DFT results

Compound	Symmetry	System	Method	Result	experimental value
calcium dichloride (CaCl2)	Pbcn, orthorhombic	-	LMBJ	calculated widest gap near the Fermi level 7.013 eV; calculated gap between filled and empty levels 7.013 eV	CaCl2 (Pnnm): band gap = 10.5 eV (single crystal, XPS and quantum yield)
Ca3Mg2Ag	P4/mmm, tetragonal	(110)-oriented surface, film 10.5 angstroms in thickness	MGGAC	density of states within about 0.2 eV of the Fermi level 0.760 states/eV per atom	-
MgLaPd2Al	P4/nmm, tetragonal	-	SevenNet-0 (machine-learned potential)	shear modulus (Hill average) 11.46 GPa; Young's modulus (Hill average) 32.71 GPa; elastic constant C11 86.52 GPa; elastic constant C12 59.44 GPa; elastic constant C13 74.84 GPa; elastic constant C33 92.82 GPa	-
WMoSi2C4	P3m1, trigonal	-	r²SCAN	lattice constant a 3.097 Å; lattice constant c 11.06 Å; density 6.941 g/cm³; mean distance to the nearest neighbour 1.921 Å; shortest distance between two atoms 1.881 Å	-